Computed values

We ran r2SCAN+rVV10 on the tetragonal (P42/nmc) phase of ZrO2 with cation-site V on 12.5% of cation sites and anion-site N on 6.25% of anion sites (zero pressure, one Zr28V4O60N4 SQS) (remark: this method missed its lab check; the polar phase is strongly distorted; a more distorted form of the stress-free polar phase is lower; the tetragonal cell is distorted, and is tetragonal only on average) and found that its energy relative to the polar orthorhombic Pca2_1 phase is -17.2 meV per formula unit.
We ran RPBE//rev-vdW-DF2 on the reaction Al(CH3)F* → Al(CH3)* + F* on Al/Ru-terminated RuAl(110) (remark: the top lies below the separated reactants or products) and found that its activation energy from the adsorbed reactant is 0.42 eV.
When the reaction CH3C(O)O* → CH2C(O)O* + H* on Pt(111) is calculated with optB88-vdW//rev-vdW-DF2 (remark: not checked against measurements), the ΔE_rxn (species adsorbed separately) is 0.72 eV.
When layered hexagonal GaN co-doped with 8.33 cat% Mg and 8.33 cat% Si, held flat (pinned to the wurtzite polymorph's (0001) surface mesh, biaxial in-plane strain of 0%, cation disorder from a single Ga40Mg4Si4N48 SQS) is calculated with r2SCAN+rVV10 (remark: not checked against measurements), the film energy relative to the wurtzite-type film is 543.6 meV per formula unit.
We ran r2SCAN with a full core hole on an O atom (neighbours Ga at 1.85 Å (which has 4 O), In at 2.12 Å (5 O), In at 2.14 Å (7 O)) in amorphous indium gallium oxide with an atomic In:Ga ratio of 3:1 (pristine structure from quench run 5, 1 eV line broadening, absolute energy scale set by the measured peak of ZnO) (remark: such values missed their lab check; a learned potential made the glass) and found that its O K-edge absorption onset at a cross section of 0.25 Mb is 531.96 eV, its absorption-weighted mean photon energy ⟨E⟩ at the O K edge from 528 to 548 eV is 538.58 eV, its photon energy of the 1st of 3 absorption maxima at the oxygen K edge is 533.5 eV, its energy of the 2nd of 3 maxima in the oxygen K-edge X-ray absorption spectrum is 536.4 eV and its O K-edge absorption peak energy (3rd of 3 peaks) is 540.4 eV.
When an As atom (bonded to 3 H, and to Zr of the surface) of intact adsorbed AsH3 on clean m-ZrO2(-111) (θ = 0.75 nm⁻²) is calculated with r2SCAN ΔSCF on r2SCAN+rVV10 geometries (remark: not checked against measurements), the shift in As 3d5/2 core ionisation energy relative to arsenic attached to 3 H in AsH3 gas is -0.54 eV, the ΔBE_initial(As 3d5/2) vs. As bonded to 3 H in AsH3(g) is 0.95 eV and the core-hole screening part of the As 3d5/2 CLS relative to As coordinated to 3 H in an isolated AsH3 molecule is -1.49 eV.
When a neutral B atom on Ga's site in GaP(110) surface without adsorbates (cell cross-section 1.25 nm² parallel to the surface) is calculated with r2SCAN+rVV10, the q_Bader(B), first atomic layer is 0.43 e, the net Bader charge on the B atom in the second atomic layer is 0.56 e, the Bader charge of the B atom in the third atomic layer is 0.55 e, the QTAIM charge of the B atom in the fourth atomic layer is 0.56 e and the q_Bader(B), sixth atomic layer is 0.55 e.
We ran hybrid DFT (HSE06) on interstitial-type H defect near the boundary of non-crystalline La2O3 on non-crystalline SiO2 (distance to interface 2 = 5.3 Å, in a-La2O3, CN(O) = 1 at q = +1, CN(La) = 3 at q = -1) (remark: one site in one model; the H stays a proton, with its electrons on the stack's own atoms) and found that its net spin polarization N↑ − N↓ in charge state 0 is 1 μ_B, its nearest-neighbour distance of the H atom (H–O), q = 0 is 0.979 angstrom, its IAO atomic charge of H for the defect in charge state 0 is 0.29 e and its largest Hirshfeld atomic magnetic moment, on La, in charge state 0 is 0.17 μ_B.
We ran ωB97M-V with measured sublimation enthalpies and rev-vdW-DF2's formation energy of the solid on the reaction ScCp3(g) + 1/2 Si3H8(g) → ScSi(s) + 1/2 cyclo[CH(SiH3)CHCHCHCH](g) + 5/2 CpH(g) (remark: this method missed its lab check) and found that its ΔH(298 K) of reaction is 1.27 eV.
We ran PBEsol ΔSCF on r2SCAN geometries on a substitutional boron atom paired with a substitutional sulfur atom in diamond (C) (charge +1, atom: B with 3 C at 1.56 Å and 1 S at 1.72 Å, part of the defect) (remark: such values missed their lab check, which had only other elements; one k-point can split like atoms by about 0.3 eV) and found that its ΔE_B(B 1s) relative to B_C (q = -1) is 3.10 eV.
We ran r2SCAN with semicore states on an O atom (bonded to 3 In at 2.06 to 2.13 Å) in amorphous InGaZnO4 cooled from the melt at 3 K/ps (pristine, quenched model 6) (remark: such values missed their lab check; a learned potential made the glass) and found that its ¹⁷O C_Q is 4.56 MHz.
We ran ωB97M-V//ωB97X-D3(BJ) on an intermediate formed when NiCl2 undergoes gas-phase ligand exchange with Al(C2H5)3 to yield Ni(C2H5)Cl and Al(C2H5)2Cl (multiplicity = 3, bonds present: both old and new) (remark: not checked against measurements) and found that its enthalpy minus the summed enthalpies of the isolated reactants, all at 298 K is -156.4 kJ/mol.
We ran B2GP-PLYP-D3(BJ)//ωB97X-D3(BJ) on the gas-phase dissociative electron attachment e⁻ + Co(EtCp)F → CoF⁻ + EtCp (remark: not checked against measurements) and found that its 0 K thermochemical limit for the reaction is 2.11 eV.
We ran r2SCAN with a full core hole on an O atom (neighbours Ga at 1.88 Å (which has 5 O), Zn at 2.08 Å (4 O), Zn at 2.10 Å (5 O), In at 2.15 Å (5 O)) in amorphous 2:1:1 indium-gallium-zinc oxide (pristine structure from quench run 7, 1 eV line broadening, absolute energy scale set by the measured peak of ZnO) (remark: not checked against measurements; a learned potential made the glass) and found that its O K-edge XAS peak cross-section (1st of 3 peaks) is 1.02 Mb, its peak absorption cross section at the oxygen K edge (2nd peak out of 3) is 0.81 Mb and its peak absorption cross section σ_peak at the oxygen K edge (3rd peak out of 3) is 0.57 Mb.
When BaTiO3 (perovskite, 8 f.u. cell, 2 La in place of Ba, 2 Ga in place of Ti) (one quasi-random cell, stress-free, space group Cm, pseudocubic axes a ≤ b ≤ c, single domain at 0 K and fixed strain) is calculated with DFT (PBEsol) (remark: the same calculation in r2SCAN+rVV10 missed its lab check; the cell is polar, so this may be a frozen ferroelectric's response), the lowest principal static k-value is 56.2, the intermediate principal component of the diagonalized static dielectric tensor is 75.5 and the maximum principal static relative permittivity is 267.
When O + IrH(CO)4 → OH + Ir(CO)4 (abstraction, gas phase) is calculated with ωB97X-D3(BJ), the S(products) − S(reactants) at 298 K and 1 bar is 22.0 J/(mol K) and the ZPE contribution to the enthalpy of reaction is -0.7 kJ/mol.